HSE06 with r2SCAN's spin-orbit shift run on PbI₂/PtSTe bilayer finished: calculated energy gap of PtSTe = 1.23 eV, calculated energy gap of PbI₂ = 2.54 eV